Within MS2, rhombohedral Pd3Si2 in R-3m (-2.4% isotropic strain within the (0001) plane) is found to have a density of states within about 0.2 eV of the Fermi level of 0.451 states/eV per atom.

MgZn2SeTe2 in Imm2 was studied in r2SCAN meta-GGA, where its static permittivity equals 9.

Hf3TiRh4P4 in P-43m was studied in rSCAN, where its energy of formation equals -1.1 eV/atom.

Within GGA-PBEsol, rhombohedral Ge4S2SeTe in R3m (remark: doubtful: the cell's symmetry or starting geometry may have kept it from a lower structure) is found to have a volume of 21 Å³/atom.

Within HSE06 hybrid DFT, HfAuZn2 in Immm is found to have a volume of 17 Å³/atom.

AgCuAl4 in P3m1 was studied in vdW-DF-C09, where its volume equals 16 Å³/atom.

Within r2SCAN+D3(BJ), orthorhombic Cd4SnS5 in Imm2 is found to have an energy of formation of -0.7 eV/atom.

Within GGA-PBEsol, tetragonal Sc4InN5 in I4/m is found to have a volume of 11 Å³/atom.